{"compound": "hydroxylated monoclinic HfO2(-111) with 2.3 terminal and 2.3 bridging OH/nm²", "system": "reaction O-H* + SiH2(NEt2)2 → O-SiH2(NEt2)* + HNEt2 (first ligand exchange), 1.31 nm² cell", "method": "r2SCAN+rVV10", "remark": "this method missed its lab check on barriers; a barrierless path may exist; a higher saddle may lie on the way; a lower path may exist; the by-product is still bonded; the reference surface relaxed to a lower form", "reverse reaction barrier relative to the adsorbed product state [eV]": 0.39}
{"compound": "β-Si3N4(0001) surface with 6.0 NH2 and 6.0 NH groups per nm²", "system": "etch step (*N)SiF3 + HCl(g) + H2O(g) → *NH + H2O(g) + SiClF3(g) (HCl breaking the last Si-N back bond, with H2O as the proton's relay; once the site has reacted with 2 HF; the site also has a dative bond), 1.50 nm² cell", "method": "HSE06-D3(BJ)//r2SCAN+rVV10", "remark": "r2SCAN+rVV10 missed its lab check on barriers; a higher saddle may lie on the way; other bonds change too; the by-product is still bonded; the reference surface relaxed to a lower form; the saddle covers only a later part of the step; the saddle covers only part of the step", "activation energy of the reverse reaction, measured from the adsorbed products [eV]": 1.02}
{"compound": "Ga dangling bond back-bonded to three As atoms near the HfO2/GaAs(110) interface", "system": "1.0 Å into the GaAs from interface 2, the lower (110) face of GaAs against HfO2, total charge 0, reaction: Ga• + H2O → Ga-OH + H", "method": "r²SCAN", "remark": "one path at one site in one model; the released atom ends up bonded, not free; not checked against measurements", "activation energy of the reverse reaction [eV]": 0.87}
{"compound": "bare Pt(111) surface", "system": "reaction RuCp2 → Ru(C5H5)* + C5H5* (dissociative adsorption), 1.07 nm² cell", "method": "rev-vdW-DF2//r2SCAN+rVV10", "remark": "r2SCAN+rVV10 missed its lab check on barriers; a higher saddle may lie on the way; its electronic state is in doubt; the saddle covers only a later part of the step; the saddle covers only part of the step", "reverse reaction barrier [eV]": 0.85}
{"compound": "V_O near the a-Al2O3/a-SiO2 interface", "system": "6.1 Å into the amorphous SiO2 from interface 1, total charge 0, reaction: among the atoms of Si-Si + a free H atom, a step that forms Si-H", "method": "r2SCAN+rVV10", "remark": "one path at one site in one model; a more direct path may be much lower; may include a change elsewhere in the stack; not checked against measurements", "activation energy of the reverse reaction [eV]": 3.42}
{"compound": "an O vacancy near the interface of amorphous Al2O3 on monolayer WSe2", "system": "3.2 Å into the amorphous Al2O3 from interface 1, total charge +1, reaction: H in the O vacancy → the vacancy + H on a nearby anion", "method": "HSE06+D3(BJ)", "remark": "one path at one site in one model; an end point may not be fully relaxed; may include a change elsewhere in the stack; a higher saddle may be missing; the path dips below its end; not checked against measurements", "activation energy of the reverse reaction [eV]": 0.60}
{"compound": "otherwise clean Si(001)-2×1", "system": "reaction SnCl3* → SnCl2* + Cl* (decomposition of an adsorbed fragment; the group's Cl moves to a surface Si atom that is three or more bonds from its site, and its Sn atom bonds to a surface Si atom that is three or more bonds from its site) at the two atoms of one dimer (Si-SnCl3 and Si-Cl), 2.36 nm² cell", "method": "RPBE//r2SCAN+rVV10", "remark": "r2SCAN+rVV10 missed its lab check on barriers; a higher saddle may lie on the way; may be too high, as neighbouring dimers tilt alike at a saddle; the saddle covers only a later part of the step; the saddle covers only part of the step; the surface rearranged as it relaxed", "reverse reaction barrier [eV]": -0.02}
{"compound": "hydroxylated rutile SnO2(110), with 4.7 terminal OH and 4.7 bridging OH per nm²", "system": "reaction O-Sn(iPr)(NMe2)2* + H2O → O-Sn(iPr)(NMe2)(OH)* + HNMe2 (co-reactant's ligand exchange; following O-H* + Sn(iPr)(NMe2)3 → O-Sn(iPr)(NMe2)2* + HNMe2; the grafted Sn is bonded to one O of the surface), 1.29 nm² cell", "method": "rev-vdW-DF2//r2SCAN+rVV10", "remark": "r2SCAN+rVV10 missed its lab check on barriers; a lower path may exist; other bonds change too; sensitive to the slab's thickness", "reverse reaction barrier relative to the adsorbed product state [eV]": 0.65, "energetic span of the reaction path, desorption included (largest rise from any state to a later one) [eV]": 0.63}
{"compound": "bare GaAs(110)", "system": "etch step *AsH2 + *AsH → *As + AsH3(g) (AsH3 forming from AsH2 and a neighbouring AsH; once the site has reacted with 3 HCl), 1.35 nm² cell", "method": "HSE06-D3(BJ)//r2SCAN+rVV10", "remark": "not checked against measurements; the initial surface may have a lower form; the product's form varies between like surfaces", "activation energy of the reverse reaction starting from the adsorbed products [eV]": 0.58}
{"compound": "amorphous SiO2 with 4.1×10¹⁴ OH/cm²", "system": "reaction O-H* + SiMe3(NEt2) → O-SiMe3* + HNEt2 (first ligand exchange), 1.45 nm² cell", "method": "r2SCAN+rVV10", "remark": "this method missed its lab check on barriers; a higher saddle may lie on the way; one patch of a glass that a learned potential made; the reference surface relaxed to a lower form; the saddle covers only a later part of the step; the saddle covers only part of the step", "reverse reaction barrier relative to the adsorbed product state [eV]": 0.91}
{"compound": "bare Cu(111) surface", "system": "reaction RuO4 → RuO3* + O* (dissociative adsorption), 0.88 nm² cell", "method": "r2SCAN+rVV10", "remark": "this method missed its lab check on barriers; a higher saddle may lie on the way; a structure isn't fully relaxed; the saddle covers only a later part of the step; the saddle covers only part of the step", "reverse reaction barrier [eV]": 0.14}
{"compound": "As dangling bond backed by one As atom, one Ga atom and one In atom near the Al2O3 interface with the As-terminated (001) face of In0.5Ga0.5As", "system": "1.3 Å into the In0.5Ga0.5As from interface 1, the upper As-terminated (001) face of In0.5Ga0.5As against Al2O3, total charge 0, reaction: among the atoms of As• + HCl, a step that breaks Al-O and Cl-H and forms As-H, Al-Cl, O-Al, O-Al, Al-O and Al-Cl", "method": "r2SCAN+rVV10", "remark": "one path at one site in one model; a more direct path may be much lower; may include a change elsewhere in the stack; not checked against measurements", "activation energy of the reverse reaction [eV]": 2.11}
{"compound": "a Si dangling bond (backed by three Si) near the interface of Al2O3 on Si(001)", "system": "0.5 Å into the Si from interface 2, the lower (001) face of Si against Al2O3, total charge 0, reaction: among the atoms of Si• + HCl, a step that breaks O-H", "method": "HISS", "remark": "one path at one site in one model; a more direct path may be much lower; an end point may not be fully relaxed; more than one step, with one saddle converged; the path dips below its end; not checked against measurements", "activation energy of the reverse reaction [eV]": 0.37}
{"compound": "bare GaN(10-10)", "system": "etch step *GaBr + HBr(g) → *GaBr-Br + H (on 1 N), where Br is shared with Ga (HBr splitting its H-Br bond; once the site has reacted with 1 HBr), 0.99 nm² cell", "method": "rev-vdW-DF2//r2SCAN+rVV10", "remark": "not checked against measurements; a barrierless path may exist; the molecule first splits at other atoms; the product isn't quite the equation's; the saddle may be that of another motion", "energy barrier for the reverse reaction, starting from an intermediate [eV]": 2.29}
{"compound": "clean α-Al2O3(0001)", "system": "ligand transfer O* + BF3 → O-BF2* + F*, which hands F to a top Al atom (originally bonded to 3 O), 1.37 nm² cell", "method": "HSE06-D3(BJ)//r2SCAN+rVV10", "remark": "not checked against measurements; other bonds change too", "Ea,rev [eV]": 0.80}
{"compound": "Ge dangling bond with two Ge and one O back bonds near the Ge(001)/Al2O3 interface", "system": "0.9 Å into the Ge from interface 1, the upper (001) face of Ge against Al2O3, total charge 0, reaction: Ge• + HF → Ge-F + H", "method": "LC-ωPBE", "remark": "one path at one site in one model; the released atom ends up bonded, not free; the products have a lower arrangement; not checked against measurements", "activation energy of the reverse reaction [eV]": 1.24}
{"compound": "Ge dangling bond with two Ge and one O back bonds near the Ge(001)/GeO2 interface", "system": "0.9 Å into the Ge from interface 1, total charge 0, reaction: among the atoms of Ge-H + HCl, a step that breaks Ge-H and O-H and forms Ge-Cl and H-H", "method": "r2SCAN+rVV10", "remark": "one path at one site in one model; a more direct path may be much lower; the products have a lower arrangement; not checked against measurements", "activation energy of the reverse reaction [eV]": 0.14}
{"compound": "H-terminated Ge(111) (one H per surface Ge atom)", "system": "etch step (*Ge)GeF3 + HF(g) + NH3(g) → *GeH + GeF4(g) + NH3(g) (HF breaking the last Ge-Ge back bond, with NH3 as the proton's relay; once the site has reacted with 2 HF), 1.25 nm² cell", "method": "HSE06-D3(BJ)//r2SCAN+rVV10", "remark": "r2SCAN+rVV10 missed its lab check on barriers; a higher saddle may lie on the way; a lower path may exist; may include the relief of strain in an etched pit; the saddle covers only a later part of the step; the saddle covers only part of the step", "activation energy of the reverse reaction starting from the adsorbed products [eV]": 0.61}
{"compound": "an As dangling bond (backed by two Ga) near the interface of Al2O3 on As-terminated GaAs(001)", "system": "0.7 Å into the GaAs from interface 1, the upper As-terminated (001) face of GaAs against Al2O3, total charge -1, reaction: As-H + H in a bond of the channel → bare As + H2", "method": "HISS", "remark": "one path at one site in one model; the bonds that change differ from those named; the H2 is bound to the site; an end point may not be fully relaxed; more than one step, with one saddle converged; the path dips below its end; not checked against measurements", "activation energy of the reverse reaction [eV]": 0.49}
{"compound": "a Si dangling bond (backed by one Ge, one O and one Si) near the interface of SiO2 on Si0.5Ge0.5(001) strained to Si", "system": "0.7 Å into the Si0.5Ge0.5 from interface 2, total charge 0, reaction: Si-H + H′2 → Si-H′ + HH′", "method": "r2SCAN+rVV10", "remark": "one path at one site in one model; the products have a lower arrangement; the same calculation in HSE06 missed its lab check", "activation energy of the reverse reaction [eV]": 1.38}
{"compound": "otherwise clean In0.25Ga0.75N(10-10)", "system": "reaction Mg(C5H5)2(g) + NH2* → NH(MgC5H5)* + C5H6(g) (exchange with a surface group; the two bonds swap partners) at a surface Ga atom, a neighbouring N bears H, 1.39 nm² cell", "method": "rev-vdW-DF2//r2SCAN+rVV10", "remark": "not checked against measurements; a higher saddle may lie on the way; a lower path may exist; crowded by its periodic images; one random arrangement of the alloy; the saddle covers only a later part of the step; the saddle covers only part of the step", "reverse reaction barrier relative to the adsorbed product state [eV]": 0.49}
{"compound": "uncovered AlN (10-10) crystal face", "system": "etch step CCl4(g) → CCl3 (on 2 Al) + Cl (on 1 Al), where the CCl3 is held only through its Cl, with no bond from its C to the surface (CCl4 breaking its C-Cl bond), 0.93 nm² cell", "method": "RPBE//r2SCAN+rVV10", "remark": "not checked against measurements; a far lower form of the product probably exists", "activation energy of the reverse reaction [eV]": 0.23}
{"compound": "a Ga dangling bond (backed by three N) near the interface of SiO2 on the polar faces of Al0.25Ga0.75N", "system": "0.6 Å into the Al0.25Ga0.75N from interface 1, the metal face, (0001), of Al0.25Ga0.75N against SiO2, total charge 0, reaction: among the atoms of Ga-H + H′2, a step that breaks Ga-H and H-H and forms Ga-O and H-H", "method": "HISS", "remark": "one path at one site in one model; a more direct path may be much lower; the H2 is bound to the site; the products have a lower arrangement; not checked against measurements", "activation energy of the reverse reaction [eV]": 0.20}
{"compound": "GaP(110) at zero adsorbate coverage", "system": "etch step *GaCl + HCl(g) → *GaCl-Cl + H (on 1 P), where Cl is shared with Ga (HCl splitting its H-Cl bond; once the site has reacted with 1 HCl), 1.25 nm² cell", "method": "r2SCAN+rVV10", "remark": "not checked against measurements; a higher saddle may lie on the way; the saddle covers only a later part of the step; the saddle covers only part of the step", "Ea,rev [eV]": 0.05}
{"compound": "V_O near the amorphous-Al2O3/ZnO(11-20) interface", "system": "2.3 Å into the ZnO from interface 1, total charge +2, reaction: H in the O vacancy + H on a nearby anion → the vacancy + H2", "method": "r²SCAN", "remark": "one path at one site in one model; the H2 is bound to the site; the end is hardly a minimum; not checked against measurements", "activation energy of the reverse reaction [eV]": 0.01, "reaction energy [eV]": 1.08}
{"compound": "Si0.5Ge0.5(100)-(2×1), with one Cl on each dimer atom", "system": "etch step (*Ge)2SiCl2 + Cl(g) → (*Ge)SiCl3 + *Ge• (Cl• breaking the Si-Ge back bond, from the Si side; once the site has reacted with 1 Cl2), at a site where one Si atom starts bonded to Cl at 2.03, Cl at 2.09, Ge at 2.37, Ge at 2.43 Å, 1.22 nm² cell", "method": "r2SCAN+rVV10", "remark": "this method missed its lab check on barriers; a higher saddle may lie on the way; includes the strain of a crowded layer; one random arrangement of the alloy; semilocal DFT tends to lower or remove radicals' barriers; the path was followed in a higher electronic state; the saddle covers only a later part of the step; the saddle covers only part of the step; the saddle may be that of another motion", "Ea,rev [eV]": 2.34}
{"compound": "InAs(110) at zero adsorbate coverage", "system": "etch step *InCl2 + Cl2(g) → *InCl2-Cl + Cl (on 1 As) (Cl2 splitting its Cl-Cl bond; once the site has reacted with 2 Cl2), 1.57 nm² cell", "method": "RPBE//r2SCAN+rVV10", "remark": "not checked against measurements; a higher saddle may lie on the way; a lower path may exist; other bonds change too; the product isn't quite the equation's; the saddle covers only a later part of the step; the saddle covers only part of the step; the saddle may be that of another motion", "Ea,rev [eV]": 1.13}
{"compound": "ordinary near-interfacial Si–Si bond in a SiO2-on-Si0.75Ge0.25(001) stack (Si0.75Ge0.25 strained to a∥ = a_Si)", "system": "1.6 Å into the Si0.75Ge0.25 from interface 1, total charge 0, reaction: Si-Si + H2S → Si-SH + H-Si", "method": "HSE06", "remark": "one path at one site in one model; an end point may not be fully relaxed; more than one step, with one saddle converged; the products have a lower arrangement; not checked against measurements", "activation energy of the reverse reaction [eV]": 1.08}
{"compound": "hydroxylated hexagonal La2O3(0001) (10.0 OH nm⁻²)", "system": "reaction OH* + NH3 → NH2* + H2O (surface group's replacement), 1.20 nm² cell", "method": "RPBE//r2SCAN+rVV10", "remark": "not checked against measurements; a higher saddle may lie on the way; a lower path may exist; the product isn't quite the equation's; the saddle covers only a later part of the step; the saddle covers only part of the step", "reverse reaction barrier relative to the adsorbed product state [eV]": 0.02}
{"compound": "a Si dangling bond (backed by three O) near the interface of SiO2 on the polar faces of 4H-SiC", "system": "4.6 Å into the amorphous SiO2 from interface 1, the Si face, (0001), of 4H-SiC against SiO2, total charge +1, reaction: Si-H → bare Si + H on a nearby anion", "method": "HSE06", "remark": "one path at one site in one model; the products have a lower arrangement; this method missed its lab check", "activation energy of the reverse reaction [eV]": 0.65}
{"compound": "an N vacancy near the interface of Al2O3 on Al0.25Ga0.75N(0001)", "system": "0.9 Å into the Al0.25Ga0.75N from interface 2, the N face, (000-1), of Al0.25Ga0.75N against Al2O3, total charge +2, reaction: H in the N vacancy → the vacancy + H on a nearby anion", "method": "r²SCAN", "remark": "one path at one site in one model; the products have a lower arrangement; not checked against measurements", "activation energy of the reverse reaction [eV]": 0.27, "reaction energy [eV]": 1.70}
{"compound": "bare W(110)", "system": "reaction Co(C5H5)(CO)* → Co(C5H5)* + CO* (further dissociation; following CoCp(CO)2 → Co(C5H5)(CO)* + CO*; the grafted Co is bonded to four W of the surface), 1.13 nm² cell", "method": "rev-vdW-DF2//r2SCAN+rVV10", "remark": "not checked against measurements", "reverse reaction barrier [eV]": 0.01}